Pb4HgSeTe4 (space group I4/mmm) by PBEsol → polycrystalline shear modulus in the Voigt-Reuss-Hill approximation 21.78 GPa, VRH-averaged elastic modulus E 55.78 GPa, stiffness matrix element C11 66.33 GPa, stiffness matrix element C12 41.32 GPa, stiffness matrix element C13 12.51 GPa, stiffness matrix element C33 117.5 GPa
BeIn2SiN4 (space group #121) by PET-OMat-S (machine-learned potential) → polycrystalline shear modulus in the Voigt-Reuss-Hill approximation 87.08 GPa, VRH-averaged elastic modulus E 219.8 GPa, stiffness matrix element C11 235.4 GPa, stiffness matrix element C12 96.19 GPa, stiffness matrix element C13 119.7 GPa, stiffness matrix element C33 245.8 GPa